{"formula": "cleavage of N2H4* to 2 NH2* on Ir(111) at 1.9 EtCp nm⁻² precoverage", "case": "1.61 nm² cell", "xc": "rev-vdW-DF2", "remark": "not checked against measurements", "reaction energy E_rxn, non-interacting separate adsorbates [eV]": -0.97}
{"formula": "gas-phase reaction GaCl2(OAc) → GaCl2 + OAc", "xc": "CCSD(T)//PBE0-D3(BJ)", "remark": "not checked against measurements; the program warned about an electronic state", "bond dissociation enthalpy at 298 K [kJ mol⁻¹]": 458.5}
{"formula": "otherwise H-covered Ge(110)", "case": "band of the bend of GeH bonded to three Ge (2 modes per cell) beside the reacting site before the step SiH4(g) → SiH3* + H* (at two bonded surface atoms (bare Ge and bare Ge)), 1.4 nm² cell", "xc": "r²SCAN+rVV10", "lowest harmonic frequency in the band [cm^-1]": 566, "highest harmonic frequency in the band [cm^-1]": 580}
{"formula": "4H-silicon carbide", "case": "Re at the Si position (Re_Si), 4H polytype, charge 0, spin 1/2, on the hexagonal site of Si, about Cs symmetry, nucleus: C with 3 Si at 1.86 to 1.87 Å and 1 Re at 2.01 Å, 2.01 Å from the atom with the most spin", "xc": "HSE06", "remark": "a mean over unlike nuclei or directions", "¹³C hyperfine A-tensor eigenvalue closest to zero [MHz]": -5.90, "principal ¹³C hyperfine coupling constant of intermediate magnitude [MHz]": -14.3, "principal ¹³C hyperfine coupling constant of largest magnitude [MHz]": -14.6, "part of the ¹³C hyperfine constant a_iso due to core-electron spin polarization [MHz]": -1.10}
{"formula": "bare (110) surface of NiAl", "case": "ordered monolayer of the carboxylic acid C13H23F3O2 (R-COOH → RCOO* + ½ H2, R = 12,12,12-trifluorododecyl), 4.33 molecules per nm², 1 per cell", "xc": "BEEF-vdW on rev-vdW-DF2 geometries", "remark": "not checked against measurements", "grafting energy per molecule from the vapour onto the ungrafted surface (favourable when negative) [eV]": -2.23, "bare-surface work function Φ0 [eV]": 4.93}
{"formula": "a-In–Ga–Zn–O with cation ratio In:Ga:Zn = 2:1:3", "case": "O atom (bonded to 3 In and 1 Zn; 2.71 Å from the defect) at an O vacancy holding one H (charge -1; as H on metal; the missing O was bonded to 3 In and 1 Zn; nearest metals In at 2.0 Å, In at 2.1 Å, Zn at 2.4 Å, Zn at 3.2 Å and Zn at 3.2 Å)", "xc": "HSE06 on r²SCAN geometries", "remark": "such values missed their lab check; a learned potential made the glass; it may ionize in a larger cell; metals trap two of the electrons, and in HSE06 such forms are almost never as stable as charge +1; includes a lasting rearrangement of the glass", "¹⁷O quadrupole coupling C_Q (eQV_zz/h) [MHz]": 2.84}
{"formula": "silyl-transfer reaction NbBr5 + SiH2Cl2 → Nb(SiHCl2)Br4 + HBr in the gas phase", "xc": "PBE0-D3(BJ)//ωB97X-D3(BJ)", "remark": "not checked against measurements; an atom bridges the metal and another atom in the product", "enthalpy of reaction at 298 K [kJ mol⁻¹]": 79.1}
{"formula": "transition state of the gas-phase oxidative addition Cu(hfac) + CH3OH → CuH(CH3O)(hfac)", "case": "singlet path; hfac: hexafluoroacetylacetonate", "xc": "ωB97X-D3(BJ)", "d(O–H) of the breaking bond [Å]": 1.95, "Mayer bond order of the scissile oxygen–hydrogen bond": 0.12, "length of the developing copper–oxygen bond [Å]": 1.76, "Mayer bond order of the forming Cu-O bond": 0.95, "length of the developing copper–hydrogen bond [Å]": 1.41, "Mayer bond order of the forming Cu-H bond": 0.77}
{"formula": "clean monoclinic HfO2(-111) slab", "case": "C atom (bonded to 2 H and 2 C; one of 2 alike) of intact adsorbed BuSH, coverage 0.76 per nm²", "xc": "HSE06 ΔSCF on r²SCAN+rVV10 geometries", "remark": "its lab check passed, but had no case like this", "C 1s core ionization energy (relative to the vacuum level of the surface with no adsorbate, calibrated using one experimental peak) [eV]": 289.97}
{"formula": "α-cristobalite SiO2(101) with 4.9 single silanols per nm²", "case": "Ru atom (in C5H5O3Ru; bonded to 3 C, and to 2 O of the surface) of the adsorbed product of the step O-Ru(C5H5)* + O3 → O-Ru(C5H5O3)* (earlier: RuCp2 binds at O-H and loses Cp as CpH), coverage 0.61 per nm²", "xc": "r²SCAN ΔSCF on r²SCAN+rVV10 geometries", "remark": "not checked against measurements; the product may have lower forms; about the mean of a spin-split line; less sure for a transition metal in a compound", "core-level Ru 3d5/2 binding-energy shift (relative to Ru bonded to 10 C in gaseous RuCp2) [eV]": 1.26, "initial-state part of the Ru 3d5/2 shift (relative to Ru bonded to 10 C in gaseous RuCp2) [eV]": 1.54, "final-state (screening) part of the Ru 3d5/2 shift (relative to Ru bonded to 10 C in gaseous RuCp2) [eV]": -0.28}
{"formula": "bare a-Al2O3 surface", "case": "one impact of a neutral 35 eV Ar atom, incident along the normal, aimed at a point 0.1 Å from the highest Al atom, on a line that passes 0.10 Å from Al 0.5 Å below the top and 1.69 Å from O at the top, slab at 0 K, at the moment of the greatest force on the projectile", "xc": "r²SCAN molecular dynamics", "remark": "one trajectory, not a mean; a learned potential made the glass", "F_net on the projectile [eV/Å]": 67.9, "projectile–nearest Al distance [Å]": 1.40, "height of the topmost host atom minus that of the projectile [Å]": -0.76, "kinetic energy carried by the projectile [eV]": 10.44}
{"formula": "O interstitial near the interface of SiO2 and Si0.5Ge0.5(001) strained to Si", "case": "0.3 Å into the amorphous SiO2 from interface 1, bonded to 2 Si at charge 0, bonded to 2 Si at charge -2, Fermi level at the VBM of Si0.5Ge0.5, against O2 molecules", "xc": "r2SCAN", "remark": "one site in one model; its rebonding leaves an atom further out short of a bond; not checked against measurements", "formation energy of the defect with charge q = -1 [eV]": -0.97, "formation energy of the defect with charge q = -2 [eV]": -0.55}